Calculated properties

When a (100)-cut slab of FePd₂Cu (thickness ≈ 8 Å, indexed as {110} in the underlying tetragonal cell) is calculated with HISS, the calculated band-gap energy is 0.0 eV.

When a (100)-oriented monoclinic Pt₆Ag₅ surface (space group C2/m) (22.1 Å thick film) is calculated with HSE06, the calculated band-gap energy is 0.0 eV.